Relaxed structures from a DFT study of Ti substituting for Al at the coincidence interface of RuAl(110) with N-terminated TiN(111)

They can include metastable forms and reference structures, such as a clean host or a free molecule. Learned potentials proposed many of the starting structures, and made any amorphous part.

A periodic cell (Al77N84Ru78Ti64), relaxed in r2SCAN with the first 68 atoms held:
303
Lattice="-2.9827 8.4365 0 -17.8964 -4.2182 0 0.0428 -0.6317 20.9972" pbc="T T T"
Ti -6.276 -0.769 17.341
Ti -1.321 0.802 17.264
Ti -15.205 1.019 17.34
Ti -4.257 1.421 17.283
Ti -18.213 1.636 17.342
Ti -11.225 5.445 17.327
Ti -3.301 6.458 17.33
Ti -16.229 -4.036 17.393
Ti -11.24 -2.417 17.398
Ti -17.233 -1.185 17.447
Ti -9.238 -0.168 17.371
Ti -12.188 0.432 17.402
Ti -7.21 2.055 17.411
Ti -16.2 3.789 17.416
Ti -5.223 4.242 17.444
Ti -8.235 4.855 17.353
Ti -6.272 7.06 17.384
Ti -14.247 -1.791 17.511
Ti -10.185 2.658 17.452
Ti -13.209 3.204 17.458
Ti -2.273 3.633 17.485
N -17.883 -4.485 18.329
N -19.894 1.172 18.316
N -3.921 3.05 18.325
N -17.866 3.3 18.32
N -6.909 3.782 18.322
N -18.877 -1.853 18.401
N -2.942 0.342 18.428
N -14.887 2.618 18.404
N -9.933 4.431 18.433
N -4.916 5.973 18.383
N -15.898 -2.361 18.492
N -10.828 -0.698 18.526
N -16.986 0.495 18.493
N -5.899 0.877 18.505
N -8.864 1.602 18.53
N -11.845 2.06 18.506
N -12.892 4.904 18.521
N -12.853 -2.908 18.565
N -7.933 -1.406 18.616
N -13.88 -0.031 18.613
N -7.905 6.545 18.618
Ru -12.301 -0.96 19.931
Ru -15.267 -0.964 19.99
Ru -9.402 -0.799 20.03
Ru -6.415 -0.804 19.986
Al -1.974 1.276 20.005
Ru -18.279 -0.886 20.083
Ru -3.489 -0.833 20.1
Al -13.861 1.266 20.127
Ru -9.4 3.31 20.069
Ru -12.399 3.364 20.076
Al -10.833 5.459 20.068
Al -16.813 -3.007 20.161
Al -10.811 -3.02 20.215
Al -19.839 1.221 20.199
Al -16.813 1.253 20.227
Al -10.934 1.277 20.153
Al -7.927 1.266 20.227
Al -4.974 1.277 20.187
Ru -18.278 3.332 20.22
Ru -3.528 3.348 20.229
Ru -15.349 3.351 20.187
Ru -6.46 3.392 20.171
Al -7.901 5.463 20.235
Al -4.966 5.511 20.235
Ru -3.383 7.598 20.181
Al -13.825 -3.034 20.267
Ru -18.412 -2.356 1.163
Ru -15.41 -2.359 1.217
Ru -12.382 -2.333 1.228
Al -16.874 -0.254 1.246
Al -13.908 -0.258 1.244
Ru -15.362 1.836 1.177
Ru -12.412 1.835 1.157
Ru -9.447 1.835 1.208
Ru -18.371 1.866 1.203
Ru -6.459 1.866 1.218
Ru -3.457 1.895 1.179
Al -13.863 3.974 1.244
Al -10.918 3.967 1.206
Ru -12.384 6.114 1.184
Ru -9.461 6.097 1.154
Ru -6.481 6.094 1.242
Ru -3.479 6.082 1.209
Al -10.929 -0.243 1.262
Al -7.912 -0.238 1.276
Al -4.966 -0.229 1.271
Al -2.027 -0.238 1.26
Al -19.9 3.972 1.309
Al -16.863 3.974 1.318
Al -7.979 3.973 1.274
Al -4.989 3.986 1.346
Al -1.934 3.985 1.268
Al -16.915 -2.352 3.323
Al -13.898 -2.356 3.341
Al -10.896 -2.355 3.335
Ru -15.399 -0.247 3.338
Ru -12.411 -0.246 3.342
Al -19.87 1.873 3.332
Al -16.87 1.869 3.311
Al -13.899 1.86 3.319
Al -10.932 1.86 3.326
Al -7.934 1.865 3.341
Al -4.945 1.874 3.339
Al -1.987 1.869 3.328
Ru -15.371 3.974 3.349
Ru -12.402 3.968 3.319
Ru -9.448 3.971 3.331
Al -10.916 6.083 3.325
Al -7.967 6.084 3.332
Al -4.974 6.085 3.33
Ru -18.378 -0.24 3.354
Ru -9.424 -0.245 3.357
Ru -6.446 -0.24 3.352
Ru -3.479 -0.234 3.355
Ru -18.379 3.978 3.371
Ru -6.468 3.972 3.374
Ru -3.457 3.977 3.371
Ru -3.487 8.198 3.358
Ru -15.393 -2.358 5.433
Ru -12.39 -2.354 5.443
Ru -9.423 -2.358 5.444
Ru -18.367 1.872 5.447
Ru -15.401 1.868 5.447
Ru -12.424 1.868 5.429
Ru -9.415 1.872 5.423
Ru -9.437 6.083 5.446
Ru -6.455 6.089 5.444
Ru -3.482 6.092 5.441
Ru -18.4 -2.347 5.45
Al -16.889 -0.25 5.469
Al -13.906 -0.247 5.457
Al -10.918 -0.239 5.453
Al -7.915 -0.239 5.467
Al -4.966 -0.241 5.473
Al -2.007 -0.231 5.46
Ru -6.436 1.871 5.468
Ru -3.482 1.878 5.481
Al -19.88 3.985 5.456
Al -16.853 3.983 5.468
Al -13.894 3.972 5.471
Al -10.936 3.97 5.46
Al -7.946 3.98 5.46
Al -4.956 3.98 5.471
Al -1.982 3.979 5.476
Al -16.903 -2.353 7.483
Al -10.873 -2.354 7.542
Al -13.866 -2.331 7.497
Ti -19.86 1.881 7.516
Al -13.948 1.861 7.532
Al -10.891 1.859 7.453
Al -7.905 1.87 7.525
Al -10.918 6.07 7.528
Al -7.97 6.08 7.524
Al -4.952 6.09 7.543
Ru -9.402 -0.252 7.552
Ru -6.425 -0.258 7.644
Ru -3.498 -0.271 7.615
Ru -18.405 -0.225 7.616
Ru -15.405 -0.239 7.592
Ru -12.399 -0.233 7.586
Ru -0.525 -0.239 7.57
Al -16.895 1.877 7.554
Al -4.973 1.866 7.595
Al -2.026 1.875 7.554
Ru -12.426 3.949 7.619
Ru -18.351 3.997 7.578
Ru -15.369 3.984 7.635
Ru -9.423 3.977 7.581
Ru -6.433 4.007 7.594
Ru -3.48 3.999 7.643
Al -19.902 4.033 9.534
Ru -18.389 -2.355 9.607
Ru -12.451 -2.38 9.623
Ru -15.452 -2.338 9.582
Al -16.912 -0.268 9.573
Al -10.871 -0.295 9.56
Al -7.94 -0.251 9.563
Al -13.895 -0.226 9.596
Al -2.051 -0.202 9.583
Ru -9.378 1.82 9.626
Ru -12.313 1.864 9.566
Al -10.867 3.933 9.61
Al -7.912 3.944 9.571
Al -16.917 4.002 9.648
Ru -9.368 -2.392 9.698
Al -5.01 -0.247 9.727
Ru -3.444 1.849 9.721
Ru -15.457 1.88 9.716
Ru -6.439 1.9 9.727
Al -4.912 3.941 9.656
Al -1.983 3.949 9.675
Ru -18.452 1.934 9.81
Al -13.866 3.937 9.791
Ru -9.426 6.013 9.811
Ru -6.442 6.015 9.767
Ru -3.527 6.187 9.886
N -7.937 -1.338 11.178
N -0.005 -0.332 11.232
N -1.955 5.242 11.191
N -7.913 6.611 11.186
N -2.951 0.302 11.276
N -16.759 0.499 11.305
N -3.995 3.149 11.292
N -17.846 3.35 11.308
N -6.979 3.601 11.269
N -9.943 4.329 11.291
N -5.022 5.894 11.28
N -18.852 -1.63 11.394
N -10.931 -0.77 11.409
N -5.91 0.774 11.364
N -14.863 2.842 11.399
N -12.901 4.864 11.368
N -12.875 -2.968 11.468
N -15.878 -2.316 11.482
N -13.847 -0.185 11.48
N -8.934 1.422 11.475
N -11.922 2.155 11.472
Ti -10.621 0.963 12.35
Ti -13.571 1.573 12.309
Ti -2.631 2.001 12.34
Ti -5.657 2.545 12.348
Ti -19.49 2.775 12.294
Ti -14.529 -3.411 12.405
Ti -17.542 -2.801 12.384
Ti -9.57 -1.854 12.414
Ti -7.608 0.349 12.443
Ti -16.505 2.173 12.357
Ti -8.633 3.15 12.385
Ti -3.657 4.771 12.402
Ti -6.606 5.372 12.427
Ti -4.605 7.617 12.395
Ti -12.542 -1.252 12.468
Ti -15.527 -0.648 12.453
Ti -4.619 -0.24 12.47
Ti -18.533 -0.032 12.461
Ti -11.586 3.785 12.512
Ti -14.521 4.404 12.534
Ti -9.565 5.975 12.457
N -1.315 0.841 13.64
N -18.192 1.663 13.634
N -5.279 4.228 13.64
N -3.289 6.454 13.609
N -6.277 7.035 13.643
N -16.224 -4.015 13.674
N -11.218 -2.378 13.75
N -14.211 -1.805 13.745
N -17.199 -1.178 13.692
N -6.278 -0.795 13.686
N -9.25 -0.19 13.716
N -12.222 0.427 13.739
N -15.201 1.046 13.698
N -4.286 1.442 13.657
N -7.262 2.021 13.681
N -10.238 2.626 13.715
N -13.211 3.227 13.744
N -2.295 3.658 13.65
N -16.203 3.838 13.737
N -8.254 4.834 13.653
N -11.228 5.464 13.693
Ti -17.867 -4.544 14.819
Ti -2.97 0.263 14.842
Ti -15.882 -2.305 14.934
Ti -18.879 -1.71 14.87
Ti -7.905 -1.325 14.909
Ti -10.861 -0.723 14.929
Ti -13.875 -0.131 14.937
Ti -16.87 0.494 14.899
Ti -5.948 0.878 14.889
Ti -19.865 1.117 14.863
Ti -8.914 1.496 14.927
Ti -11.901 2.095 14.938
Ti -14.861 2.699 14.93
Ti -3.941 3.11 14.859
Ti -17.857 3.293 14.867
Ti -6.93 3.709 14.869
Ti -9.897 4.327 14.909
Ti -4.982 5.929 14.868
Ti -7.94 6.53 14.89
Ti -12.891 -2.905 14.98
Ti -12.875 4.943 14.955
N -1.643 -0.852 16.047
N -14.534 -3.433 16.128
N -17.537 -2.85 16.062
N -4.617 -0.258 16.104
N -18.538 -0.06 16.101
N -7.591 0.371 16.146
N -13.547 1.546 16.149
N -2.631 1.978 16.053
N -16.541 2.164 16.106
N -5.606 2.579 16.081
N -19.53 2.794 16.053
N -8.582 3.184 16.116
N -11.558 3.763 16.14
N -3.621 4.778 16.058
N -6.594 5.395 16.081
N -9.566 6 16.112
N -9.567 -1.83 16.155
N -12.555 -1.249 16.189
N -15.546 -0.675 16.167
N -10.564 0.976 16.16
N -14.529 4.362 16.157

A slab (Al77N84Ru78Ti64), relaxed in r2SCAN with the first 68 atoms held:
303
Lattice="-2.9827 8.4365 0 -17.8964 -4.2182 0 0 0 32.23" pbc="T T F"
Ti -1.321 0.802 12.336
Ti -6.276 -0.769 12.412
Ti -9.238 -0.168 12.442
Ti -15.205 1.019 12.412
Ti -4.257 1.421 12.355
Ti -18.213 1.636 12.414
Ti -8.235 4.855 12.425
Ti -11.225 5.445 12.398
Ti -3.301 6.458 12.401
Ti -11.24 -2.417 12.469
Ti -17.233 -1.185 12.519
Ti -12.188 0.432 12.473
Ti -7.21 2.055 12.483
Ti -10.185 2.658 12.524
Ti -13.209 3.204 12.53
Ti -16.2 3.789 12.487
Ti -5.223 4.242 12.515
Ti -19.212 4.401 12.464
Ti -6.272 7.06 12.455
Ti -14.247 -1.791 12.582
Ti -2.273 3.633 12.556
N -3.921 3.05 13.396
N -17.866 3.3 13.392
N -6.909 3.782 13.394
N -1.998 5.39 13.387
N -2.969 8.17 13.4
N -2.942 0.342 13.499
N -0.981 2.365 13.473
N -14.887 2.618 13.476
N -9.933 4.431 13.505
N -4.916 5.973 13.455
N -12.853 -2.908 13.636
N -15.898 -2.361 13.563
N -10.828 -0.698 13.597
N -16.986 0.495 13.564
N -5.899 0.877 13.577
N -8.864 1.602 13.601
N -11.845 2.06 13.577
N -12.892 4.904 13.593
N -7.933 -1.406 13.687
N -13.88 -0.031 13.684
N -7.905 6.545 13.69
Ru -12.301 -0.96 15.003
Ru -15.267 -0.964 15.062
Ru -9.402 -0.799 15.101
Ru -6.415 -0.804 15.058
Al -1.974 1.276 15.077
Ru -9.4 3.31 15.141
Ru -12.399 3.364 15.148
Al -10.833 5.459 15.139
Al -16.813 -3.007 15.232
Ru -18.279 -0.886 15.155
Al -13.861 1.266 15.199
Al -10.934 1.277 15.225
Ru -6.46 3.392 15.242
Ru -6.472 7.604 15.171
Al -13.825 -3.034 15.338
Al -16.813 1.253 15.299
Al -7.927 1.266 15.298
Al -4.974 1.277 15.258
Ru -18.278 3.332 15.291
Ru -3.528 3.348 15.3
Ru -15.349 3.351 15.258
Al -13.794 5.417 15.286
Al -1.943 5.439 15.27
Al -7.901 5.463 15.307
Al -4.966 5.511 15.307
Ru -3.383 7.598 15.253
Ti -10.257 2.635 5.496
N -9.052 1.604 6.443
N -12.885 -2.909 6.542
N -15.859 -2.294 6.53
N -7.926 -1.302 6.517
N -13.861 -0.072 6.54
N -2.971 0.309 6.495
N -16.854 0.512 6.526
N -5.979 0.91 6.503
N -11.751 2.147 6.461
N -0.957 2.526 6.507
N -14.846 2.706 6.546
N -3.954 3.125 6.504
N -17.847 3.323 6.526
N -9.948 4.179 6.45
N -1.952 5.334 6.509
N -4.949 5.933 6.5
N -7.966 6.514 6.504
N -2.945 8.152 6.501
N -10.9 -0.68 6.597
N -6.962 3.711 6.564
N -12.878 4.902 6.589
Ti -4.603 7.643 7.244
Ti -14.555 -3.419 7.31
Ti -17.524 -2.804 7.27
Ti -9.576 -1.815 7.33
Ti -12.583 -1.227 7.336
Ti -15.541 -0.599 7.3
Ti -4.618 -0.201 7.255
Ti -18.524 0.005 7.277
Ti -7.572 0.384 7.309
Ti -13.573 1.595 7.336
Ti -2.611 2.013 7.256
Ti -16.538 2.205 7.294
Ti -5.573 2.611 7.295
Ti -19.517 2.816 7.261
Ti -14.583 4.415 7.34
Ti -3.606 4.829 7.274
Ti -6.581 5.442 7.287
Ti -9.579 6.032 7.307
Ti -8.458 3.231 7.538
Ti -10.601 0.864 7.606
Ti -11.68 3.876 7.557
N -6.301 -0.778 8.745
N -14.193 -1.789 8.829
N -17.18 -1.181 8.811
N -9.254 -0.167 8.801
N -12.223 0.433 8.823
N -1.301 0.829 8.775
N -15.177 1.022 8.811
N -4.305 1.43 8.77
N -18.169 1.626 8.806
N -7.294 2.027 8.788
N -13.193 3.219 8.821
N -2.278 3.644 8.782
N -16.177 3.84 8.818
N -5.28 4.244 8.786
N -19.177 4.444 8.798
N -8.291 4.848 8.786
N -11.235 5.446 8.798
N -3.278 6.449 8.781
N -6.291 7.047 8.77
N -11.238 -2.396 8.85
N -10.244 2.627 8.91
Ti -2.97 0.281 9.883
Ti -16.819 0.493 9.938
Ti -5.968 0.896 9.933
Ti -0.967 2.508 9.916
Ti -3.948 3.106 9.935
Ti -17.83 3.291 9.943
Ti -1.939 5.311 9.929
Ti -4.961 5.924 9.93
Ti -7.967 6.529 9.939
Ti -2.919 8.118 9.876
Ti -12.883 -2.909 10.001
Ti -15.857 -2.31 9.979
Ti -7.97 -1.318 9.964
Ti -10.888 -0.746 10.041
Ti -13.827 -0.13 9.99
Ti -14.852 2.709 9.975
Ti -6.896 3.72 9.996
Ti -9.908 4.311 10.009
Ti -12.921 4.945 10.016
Ti -8.92 1.515 10.054
Ti -11.882 2.099 10.059
N -17.52 -2.856 11.124
N -2.616 1.968 11.114
N -19.526 2.787 11.115
N -3.612 4.774 11.129
N -6.592 5.414 11.149
N -4.628 7.59 11.103
N -9.575 -1.844 11.232
N -15.536 -0.676 11.225
N -4.617 -0.252 11.152
N -18.52 -0.064 11.163
N -7.583 0.366 11.214
N -10.567 0.971 11.248
N -13.551 1.543 11.217
N -16.534 2.158 11.168
N -5.598 2.579 11.158
N -8.584 3.197 11.204
N -11.573 3.77 11.221
N -14.539 4.354 11.227
N -17.509 4.992 11.19
N -9.573 6.008 11.17
N -12.564 -1.26 11.259
Ru -12.371 1.201 17.231
Ru -0.468 1.228 17.231
Ru -3.414 1.26 17.242
Ru -9.421 5.465 17.225
Ru -15.366 -2.991 17.289
Al -16.832 -0.887 17.316
Al -13.864 -0.892 17.313
Al -10.891 -0.878 17.33
Al -7.876 -0.871 17.348
Al -4.926 -0.864 17.342
Ru -18.326 1.231 17.276
Ru -15.32 1.201 17.253
Ru -9.41 1.201 17.275
Ru -6.42 1.232 17.286
Al -13.822 3.341 17.317
Al -10.876 3.335 17.277
Al -7.939 3.338 17.344
Al -1.891 3.35 17.337
Ru -3.435 5.448 17.279
Ru -15.323 5.469 17.303
Ru -12.343 5.482 17.256
Ru -6.437 5.458 17.312
Al -4.967 7.562 17.328
Al -19.855 3.338 17.374
Al -16.819 3.34 17.386
Al -4.946 3.351 17.421
Al -16.865 -2.988 19.392
Al -13.86 -2.988 19.419
Ru -18.335 -0.876 19.425
Ru -15.355 -0.879 19.411
Ru -12.372 -0.878 19.42
Ru -9.397 -0.882 19.43
Ru -6.412 -0.869 19.424
Al -19.819 1.239 19.396
Al -16.834 1.235 19.4
Al -13.853 1.231 19.402
Al -10.892 1.229 19.402
Al -7.924 1.229 19.401
Al -4.906 1.241 19.391
Al -1.928 1.234 19.374
Ru -18.337 3.35 19.439
Ru -15.336 3.342 19.424
Ru -12.359 3.337 19.392
Ru -9.406 3.336 19.411
Ru -3.41 3.343 19.445
Al -13.843 5.446 19.42
Al -4.923 5.447 19.405
Al -10.88 5.453 19.404
Al -7.936 5.452 19.391
Ru -6.415 7.565 19.424
Ru -3.439 7.562 19.425
Ru -6.435 3.334 19.452
Ru -15.359 -2.985 21.533
Al -16.849 -0.876 21.532
Al -13.865 -0.879 21.528
Al -10.879 -0.881 21.538
Al -7.903 -0.88 21.534
Al -4.923 -0.872 21.52
Ru -18.336 1.232 21.525
Ru -15.354 1.231 21.532
Ru -12.371 1.228 21.535
Ru -9.395 1.23 21.531
Ru -6.431 1.242 21.502
Ru -3.409 1.244 21.5
Ru -0.446 1.237 21.521
Al -19.835 3.344 21.529
Al -16.844 3.341 21.529
Al -13.852 3.337 21.52
Al -10.881 3.339 21.526
Al -4.919 3.343 21.543
Ru -15.352 5.449 21.542
Ru -12.37 5.447 21.538
Ru -9.395 5.45 21.529
Ru -6.433 5.442 21.5
Ru -3.409 5.442 21.502
Al -4.918 7.559 21.519
Al -7.904 3.341 21.566
Al -1.944 3.345 21.568
Al -4.925 1.2 23.486
Al -4.917 5.487 23.485
Al -16.862 -2.979 23.633
Al -13.872 -2.984 23.647
Ru -18.354 -0.87 23.636
Ru -15.363 -0.875 23.62
Ru -12.374 -0.881 23.628
Ru -9.379 -0.883 23.639
Ru -6.4 -0.879 23.632
Al -16.855 1.238 23.641
Al -13.863 1.23 23.643
Al -10.874 1.225 23.647
Al -7.9 1.226 23.625
Al -1.93 1.242 23.613
Ru -18.35 3.347 23.631
Ru -15.353 3.342 23.622
Ru -12.366 3.336 23.62
Ru -9.379 3.333 23.638
Al -10.87 5.443 23.64
Al -7.907 5.443 23.616
Al -1.934 5.458 23.619
Ru -6.41 7.563 23.616
Ru -3.436 7.564 23.627
Ru -6.366 3.345 23.736
Ru -3.476 3.342 23.74
Al -13.856 5.447 23.653
Ru -6.219 1.273 25.627
Ru -3.613 1.325 25.611
Ru -6.222 5.353 25.613
Ru -3.612 5.407 25.621
Ru -15.4 -3.005 25.729
Al -4.86 -1.011 25.685
Al -16.841 -0.852 25.704
Al -13.887 -0.893 25.706
Al -10.877 -0.888 25.717
Al -7.827 -0.833 25.718
Ru -18.358 1.244 25.732
Ru -12.376 1.215 25.734
Ru -9.371 1.22 25.738
Ru -15.354 1.252 25.73
Ru -0.454 1.266 25.732
Al -19.903 3.296 25.711
Al -10.89 3.316 25.706
Al -16.855 3.351 25.71
Al -13.844 3.358 25.704
Ru -15.359 5.449 25.734
Ru -9.382 5.413 25.737
Ru -12.332 5.469 25.736
Al -4.974 7.687 25.682
Al -7.906 3.31 25.764
Al -1.926 3.371 25.763

A slab (Al77N84Ru78Ti64), relaxed in r2SCAN with the first 68 atoms held:
303
Lattice="-2.9827 8.4365 0 -17.8964 -4.2182 0 0 0 32.23" pbc="T T F"
Ti -1.321 0.802 12.336
Ti -6.276 -0.769 12.412
Ti -9.238 -0.168 12.442
Ti -15.205 1.019 12.412
Ti -4.257 1.421 12.355
Ti -18.213 1.636 12.414
Ti -8.235 4.855 12.425
Ti -11.225 5.445 12.398
Ti -3.301 6.458 12.401
Ti -11.24 -2.417 12.469
Ti -17.233 -1.185 12.519
Ti -12.188 0.432 12.473
Ti -7.21 2.055 12.483
Ti -10.185 2.658 12.524
Ti -13.209 3.204 12.53
Ti -16.2 3.789 12.487
Ti -5.223 4.242 12.515
Ti -19.212 4.401 12.464
Ti -6.272 7.06 12.455
Ti -14.247 -1.791 12.582
Ti -2.273 3.633 12.556
N -3.921 3.05 13.396
N -17.866 3.3 13.392
N -6.909 3.782 13.394
N -1.998 5.39 13.387
N -2.969 8.17 13.4
N -2.942 0.342 13.499
N -0.981 2.365 13.473
N -14.887 2.618 13.476
N -9.933 4.431 13.505
N -4.916 5.973 13.455
N -12.853 -2.908 13.636
N -15.898 -2.361 13.563
N -10.828 -0.698 13.597
N -16.986 0.495 13.564
N -5.899 0.877 13.577
N -8.864 1.602 13.601
N -11.845 2.06 13.577
N -12.892 4.904 13.593
N -7.933 -1.406 13.687
N -13.88 -0.031 13.684
N -7.905 6.545 13.69
Ru -12.301 -0.96 15.003
Ru -15.267 -0.964 15.062
Ru -9.402 -0.799 15.101
Ru -6.415 -0.804 15.058
Al -1.974 1.276 15.077
Ru -9.4 3.31 15.141
Ru -12.399 3.364 15.148
Al -10.833 5.459 15.139
Al -16.813 -3.007 15.232
Ru -18.279 -0.886 15.155
Al -13.861 1.266 15.199
Al -10.934 1.277 15.225
Ru -6.46 3.392 15.242
Ru -6.472 7.604 15.171
Al -13.825 -3.034 15.338
Al -16.813 1.253 15.299
Al -7.927 1.266 15.298
Al -4.974 1.277 15.258
Ru -18.278 3.332 15.291
Ru -3.528 3.348 15.3
Ru -15.349 3.351 15.258
Al -13.794 5.417 15.286
Al -1.943 5.439 15.27
Al -7.901 5.463 15.307
Al -4.966 5.511 15.307
Ru -3.383 7.598 15.253
N -15.862 -2.291 6.54
N -7.932 -1.292 6.541
N -2.956 0.321 6.501
N -16.857 0.518 6.537
N -5.947 0.921 6.52
N -8.925 1.519 6.55
N -0.954 2.533 6.512
N -3.948 3.134 6.51
N -17.85 3.335 6.534
N -6.937 3.728 6.523
N -9.92 4.326 6.541
N -1.95 5.341 6.513
N -4.942 5.941 6.506
N -7.933 6.54 6.518
N -2.943 8.158 6.506
N -12.888 -2.898 6.559
N -10.907 -0.689 6.56
N -13.879 -0.087 6.559
N -11.898 2.117 6.564
N -14.872 2.725 6.558
N -12.898 4.931 6.558
Ti -2.617 2.022 7.248
Ti -4.607 7.643 7.237
Ti -14.542 -3.407 7.305
Ti -17.524 -2.799 7.264
Ti -9.58 -1.805 7.302
Ti -12.555 -1.201 7.317
Ti -15.535 -0.594 7.3
Ti -4.616 -0.192 7.252
Ti -18.522 0.012 7.269
Ti -7.596 0.407 7.294
Ti -10.57 1.007 7.322
Ti -13.548 1.609 7.317
Ti -16.531 2.217 7.29
Ti -5.604 2.622 7.269
Ti -19.515 2.822 7.255
Ti -8.588 3.219 7.294
Ti -11.57 3.818 7.309
Ti -14.55 4.423 7.317
Ti -3.614 4.832 7.263
Ti -6.6 5.428 7.265
Ti -9.584 6.028 7.278
N -17.191 -1.181 8.83
N -6.275 -0.77 8.814
N -9.256 -0.168 8.844
N -1.297 0.831 8.792
N -4.285 1.434 8.798
N -18.181 1.627 8.824
N -7.264 2.037 8.829
N -2.278 3.647 8.799
N -16.194 3.843 8.845
N -5.275 4.248 8.796
N -19.182 4.446 8.815
N -8.261 4.843 8.814
N -11.241 5.444 8.837
N -3.276 6.45 8.797
N -6.273 7.054 8.796
N -11.236 -2.387 8.858
N -14.208 -1.79 8.858
N -12.23 0.42 8.861
N -15.201 1.017 8.852
N -10.243 2.634 8.852
N -13.215 3.235 8.858
Ti -2.968 0.285 9.873
Ti -16.838 0.489 9.937
Ti -5.959 0.901 9.931
Ti -0.97 2.509 9.912
Ti -3.957 3.105 9.932
Ti -17.835 3.294 9.937
Ti -9.91 4.327 9.944
Ti -1.953 5.312 9.923
Ti -4.971 5.923 9.925
Ti -7.962 6.53 9.937
Ti -2.923 8.119 9.873
Ti -12.879 -2.907 9.996
Ti -15.857 -2.313 9.977
Ti -7.938 -1.311 9.962
Ti -10.869 -0.714 9.985
Ti -13.838 -0.125 9.979
Ti -8.911 1.514 9.996
Ti -11.892 2.108 9.993
Ti -14.867 2.703 9.969
Ti -6.926 3.719 9.95
Ti -12.897 4.932 9.97
N -17.523 -2.856 11.131
N -2.616 1.968 11.119
N -19.529 2.787 11.119
N -3.614 4.775 11.133
N -6.596 5.405 11.148
N -4.628 7.589 11.108
N -9.574 -1.838 11.206
N -12.56 -1.253 11.249
N -15.541 -0.675 11.231
N -4.615 -0.252 11.157
N -18.524 -0.066 11.171
N -7.584 0.371 11.21
N -10.566 0.978 11.226
N -13.549 1.544 11.21
N -16.536 2.158 11.172
N -5.601 2.583 11.156
N -8.591 3.196 11.189
N -11.568 3.767 11.205
N -14.531 4.357 11.218
N -17.51 4.993 11.196
N -9.571 6.003 11.164
Ru -12.37 1.203 17.228
Ru -0.471 1.228 17.234
Ru -3.415 1.259 17.25
Ru -9.419 5.468 17.226
Ru -15.366 -2.991 17.286
Al -16.83 -0.887 17.311
Al -13.864 -0.891 17.309
Al -10.888 -0.875 17.331
Al -7.874 -0.867 17.348
Al -4.927 -0.862 17.341
Ru -18.329 1.23 17.276
Ru -15.32 1.202 17.251
Ru -9.406 1.206 17.279
Ru -6.418 1.233 17.292
Al -13.821 3.342 17.316
Al -10.877 3.336 17.276
Al -7.937 3.34 17.345
Al -1.893 3.35 17.334
Ru -3.436 5.45 17.284
Ru -15.324 5.471 17.298
Ru -12.341 5.485 17.253
Ru -6.436 5.462 17.315
Al -4.968 7.565 17.326
Al -19.857 3.338 17.373
Al -16.819 3.34 17.385
Al -4.946 3.353 17.416
Al -16.866 -2.986 19.39
Al -13.861 -2.987 19.413
Ru -18.332 -0.875 19.414
Ru -15.354 -0.877 19.404
Ru -12.374 -0.876 19.414
Ru -9.389 -0.876 19.431
Ru -6.408 -0.87 19.429
Al -16.835 1.238 19.394
Al -13.851 1.234 19.396
Al -10.89 1.229 19.403
Al -7.912 1.236 19.42
Al -4.909 1.242 19.407
Al -1.936 1.237 19.388
Ru -18.341 3.349 19.434
Ru -15.335 3.345 19.417
Ru -12.358 3.342 19.391
Ru -9.409 3.342 19.407
Ru -6.43 3.339 19.446
Ru -3.414 3.343 19.437
Al -4.925 5.449 19.419
Al -13.846 5.452 19.403
Al -10.877 5.455 19.401
Al -7.921 5.453 19.398
Al -1.934 5.457 19.409
Ru -6.414 7.567 19.427
Ru -3.444 7.566 19.425
Ru -15.362 -2.984 21.524
Al -16.844 -0.874 21.521
Al -13.867 -0.876 21.521
Al -10.887 -0.87 21.527
Al -7.9 -0.877 21.538
Al -4.913 -0.867 21.534
Ru -18.332 1.236 21.522
Ru -15.353 1.234 21.521
Ru -12.374 1.235 21.53
Ru -9.397 1.233 21.538
Ru -6.408 1.233 21.538
Ru -3.421 1.241 21.529
Ru -0.446 1.236 21.523
Al -19.836 3.343 21.522
Al -16.839 3.345 21.517
Al -13.855 3.34 21.514
Al -10.887 3.349 21.526
Al -7.914 3.339 21.532
Al -4.918 3.344 21.528
Al -1.926 3.348 21.528
Ru -15.348 5.453 21.534
Ru -12.381 5.454 21.519
Ru -9.383 5.456 21.522
Ru -6.42 5.453 21.537
Ru -3.427 5.453 21.53
Al -4.922 7.563 21.532
Al -16.852 -2.985 23.627
Al -13.871 -2.984 23.624
Ru -18.336 -0.873 23.62
Ru -15.362 -0.881 23.619
Ru -12.378 -0.881 23.622
Ru -9.399 -0.854 23.635
Ru -6.397 -0.852 23.638
Al -16.844 1.236 23.626
Al -13.879 1.22 23.633
Al -10.898 1.237 23.64
Al -7.891 1.234 23.641
Al -1.932 1.237 23.634
Al -4.902 1.251 23.639
Ru -18.338 3.345 23.616
Ru -15.353 3.348 23.616
Ru -12.387 3.326 23.63
Ru -9.391 3.326 23.635
Ru -6.41 3.35 23.626
Ru -3.419 3.352 23.624
Al -13.858 5.456 23.645
Al -4.915 5.456 23.631
Al -1.928 5.456 23.625
Ru -6.408 7.563 23.628
Ru -3.424 7.562 23.622
Ti -10.883 5.453 23.678
Al -7.908 5.454 23.65
Ru -15.363 -2.98 25.72
Al -16.85 -0.87 25.708
Al -13.873 -0.863 25.708
Al -10.902 -0.865 25.713
Al -7.902 -0.88 25.738
Al -4.897 -0.875 25.722
Ru -18.337 1.239 25.722
Ru -15.365 1.241 25.728
Ru -12.382 1.247 25.73
Ru -9.394 1.235 25.729
Ru -6.402 1.224 25.731
Ru -3.415 1.235 25.733
Ru -0.44 1.235 25.727
Al -19.829 3.344 25.707
Al -16.852 3.347 25.703
Al -13.885 3.347 25.714
Al -7.887 3.335 25.715
Al -4.911 3.336 25.712
Al -1.927 3.344 25.709
Al -10.886 3.352 25.737
Ru -6.392 5.446 25.725
Ru -15.376 5.458 25.718
Ru -3.418 5.45 25.722
Al -4.91 7.561 25.711
Ru -12.399 5.457 25.771
Ru -9.371 5.452 25.772
